GGA-PBEsol predicts that the tetragonal SnPd2U2 (100) surface in P4/mbm (3.7 Å film) has a mean distance to the nearest neighbour of 2.738 Å, a distance between the film's outermost nuclei of 2.748 Å and a shortest distance between two atoms of 2.608 Å. GGA-PBEsol predicts that the (10-10) surface of MgS in P63mc (10.4 Å film) has a calculated band gap of 0.34 eV. HSE06 gives the (11-20) surface of MgScCu2Ga2 in P-3m1 (8.5 Å film) a density of states within about 0.2 eV of the Fermi level of 0.371 states/eV per atom. HSE06 predicts that a neutral Al monovacancy in monoclinic Sn2AlHf5 in C2/c (32-atom cell, from the pure elements) (remark: doubtful: it includes the strain energy of another functional's geometry) has a defect formation energy of 3.92 eV.